First-principles data

crystal & symmetry & theory & remark & ΔE_mix vs. Pmmn MoWPt₄ and Pmmn MoWPd₄ [meV/atom] \\
\hline
ordered Mo₀.₅W₀.₅PdPt & Pmm2 & LDA & doubtful: it includes the strain energy of another functional's geometry & -23.10 \\